Computed values

Al2GaCa2 (010) (C2/m, monoclinic), film thickness 8.9 Å
functional: HSE03
DOS near EF (about ±0.2 eV): 0.504 states/eV per atom

AgNiTi4 (P4/mmm, tetragonal)
functional: EAM (force field)
mean atomic volume: 16.7 A^3/atom

PdZr2H2 (100) (I4/mmm, tetragonal), film thickness 4.7 Å
functional: PBEsol+DMFT
long-time d-shell moment in the paramagnet (maximum over sites): 0.009 μB
largest unscreened (instantaneous) d-shell local moment: 0.808 μB
QP mass enhancement: 1.006

InWO4 (C2/m, monoclinic)
functional: SOGGA
ΔEf: -1.87 eV/atom

Pt4S5Te3 (Pm, monoclinic), 2D slab, 2 layers thick
functional: HSE06+D3(BJ)
remark: doubtful
EA: 4.23 eV

CuMgP (P6_3/mmc, hexagonal), substitutional gallium on the magnesium site, 25% Ga substitution
functional: HSE03
DOS near EF (about ±0.4 eV): 0.143 states/eV per atom

PdCs2Sb2 (C2/c, monoclinic)
functional: r²SCAN
theoretical max. energy gap near EF: 1.009 eV
theoretical energy separation between the highest filled and lowest empty states: 1.009 eV

Fe2PtNi (R-3m), (11-20) surface, 5.2 Å film
functional: HSE06
DOS near EF (about ±0.2 eV): 0.326 states/eV per atom
spin polarization ratio near the Fermi energy: 1.53 %
max. atomic spin moment ms: 3.380 μB

AlTi3Ag3Co (C222, orthorhombic)
functional: MACE-MPA-0 (machine-learned potential)
remark: doubtful: it relaxed to a cell whose proportions differ from the given one's by over 8%
B0: 128 GPa

Ti2Mo3S10 (Cm), sheet, 1 layer
functional: rev-vdW-DF2
valence band maximum below the vacuum level: 6.19 eV

Fe5PtPd3Ni (P4mm)
functional: EAM (force field)
elastic modulus C44: 91.39 GPa
Hill-averaged Poisson ratio: 0.359
speed of sound (longitudinal, polycrystalline): 4.716 km s⁻¹
S-wave velocity of the polycrystalline material: 2.211 km s⁻¹
elastic-constant Debye temperature TD: 316.5 K

MgLi2GeTe4 (I-4, tetragonal), substitutional antimony on the tellurium site, sublattice concentration 1/16
functional: HSE12s
theoretical max. energy gap near EF: 1.016 eV
theoretical energy separation between the highest filled and lowest empty states: 1.016 eV
total magnetization of the cell: 1 μB
max. atomic spin moment ms: 0.344 μB

In6Y2La (10-10) (P6/mmm, hexagonal), film thickness 22.1 Å
functional: r²SCAN
work function: 4.10 eV

ZnLa4Mg3 (P4/mmm, tetragonal), neutral magnesium vacancy defect (8-fold site), 32-atom supercell, referenced to the pure elements
functional: LDA
remark: doubtful: it includes the strain energy of another functional's geometry
E_form: 1.51 eV

Cu3AgIn3Sn (Pmm2)
functional: r²SCAN
remark: doubtful
DOS near EF (about ±0.4 eV): 0.277 states/eV per atom

CsLi3Ta2Nb2S12 (C2/m)
functional: r²SCAN
remark: doubtful: the cell and its end members may not have kept one structure
ΔE_mix vs. Im-3 CsLi3Ta4S12 and Im-3 CsLi3Nb4S12: -0.379 meV/atom

GaLa5Se4 (I4/m, tetragonal)
functional: MACE-MPA-0 (machine-learned potential)
lowest optical phonon frequency at Γ (imaginary shown as negative): 67.39 1/cm

LaY3O6 (R-3, rhombohedral)
functional: r²SCAN
ΔEf: -3.80 eV/atom

Ta4TiPt3 (Cmmm)
functional: LAK
remark: doubtful: it includes the strain energy of another functional's geometry
ΔE_mix vs. Cmmm Ta5Pt3 and Cmmm Ti5Pt3: 4.256 meV/atom

MgIn2 (Cm), (010) surface, 10.0 Å film
functional: r²SCAN
average nearest-neighbour interatomic distance: 3.052 Å
slab thickness d between the centres of the outermost atoms: 8.307 Å
separation of the closest pair of atoms: 2.982 Å

NiPtTi6Si8 (Pm, monoclinic), neutral titanium vacancy defect (site 6 of 6), 32-atom supercell, referenced to the pure elements
functional: PET-OMat-S (machine-learned potential)
E_form: 1.92 eV

Cu5AgNi (11-20) (R3m, rhombohedral), film thickness 5.2 Å
functional: r2SCAN+rVV10
total magnetic moment per atom: 0.09 μ_B/atom

InPt5, thin film exposing the (010) face, thickness of about 12 Å, with substitution of the outermost Pt by Ni
functional: HSE06
theoretical energy band gap: 0.00 eV

LuYO3 (Cm, monoclinic), substitutional titanium on the lutetium site (site 2 of 3), sublattice concentration 1/6
functional: r2SCAN+rVV10
theoretical energy separation between the highest filled and lowest empty states: 0.817 eV